Compound  Space group  Case  Method  Remark  Result
AuAgGa4  Pmn21  +0.8% biaxial strain in the (010) plane  PET-OMAD-S (machine-learned potential)  doubtful: it relaxed to a cell whose proportions differ from the given one's by over 8%  total energy per atom referenced to zero strain 0.430 meV per atom; mean in-plane stress (negative in compression) 0.521 GPa
monoclinic Na₆LiAgS₄  C2/m  (010)-plane biaxial strain: +2%  GGA-PBEsol  -  total energy per atom referenced to zero strain 2.905 meV per atom; mean in-plane stress (negative in compression) 1.059 GPa
monoclinic Ba₂LaNbO₆  C2/m  (001)-plane biaxial strain: -1.2%  PET-OMAD-S (machine-learned potential)  -  total energy per atom referenced to zero strain 1.758 meV per atom; mean in-plane stress (negative in compression) -1.492 GPa
TaNO  C2/m  +0.75% uniaxial strain along [010]  GGA-PBEsol  -  total energy per atom referenced to zero strain 0.680 meV per atom; applied uniaxial stress (σ > 0 for tension) 2.297 GPa
monoclinic MnCoNi₆  C2/m  (001)-plane biaxial strain: +1%  MEAM (force field)  -  total energy per atom referenced to zero strain 1.942 meV per atom; mean in-plane stress (negative in compression) 2.760 GPa
rhombohedral Mn₃Co₂O₅  R3̄m  (112̄0)-plane biaxial strain: -2.25%  CHGNet 0.3.0 (machine-learned potential)  -  total energy per atom referenced to zero strain 5.045 meV per atom; mean in-plane stress (negative in compression) -3.468 GPa
tetragonal Mn₂PtPd₅  P4/mmm  (110)-plane biaxial strain: -0.8%  PET-OMat-S (machine-learned potential)  -  total energy per atom referenced to zero strain 1.531 meV per atom; mean in-plane stress (negative in compression) -2.057 GPa
ZnTe  P6422  +2.25% biaxial strain in the (0001) plane  GGA-PBEsol  -  total energy per atom referenced to zero strain 6.348 meV per atom; mean in-plane stress (negative in compression) 1.829 GPa
CaHgOS  P63mc  +1.6% biaxial strain in the (0001) plane  r²SCAN  -  total energy per atom referenced to zero strain 3.507 meV per atom; mean in-plane stress (negative in compression) 1.740 GPa
monoclinic ordered InP₀.₅As₀.₅  Cm  (001)-plane biaxial strain: +1.6%  GFN1-xTB (tight binding)  -  total energy per atom referenced to zero strain 4.178 meV per atom; mean in-plane stress (negative in compression) 1.535 GPa
cubic Na₂PtH₆  Fm3̄m  (001)-plane biaxial strain: +1%  rVV10  -  total energy per atom referenced to zero strain 0.245 meV per atom; mean in-plane stress (negative in compression) 0.487 GPa
rhombohedral ordered Sn₀.₂₅Si₀.₂₅Ge₀.₅  R3m  (0001) biaxial strain, ε∥ = +1.6%, ε⊥ = 0  MACE-MPA-0 (machine-learned potential)  -  total energy per atom referenced to zero strain 5.560 meV per atom; mean in-plane stress (negative in compression) 2.102 GPa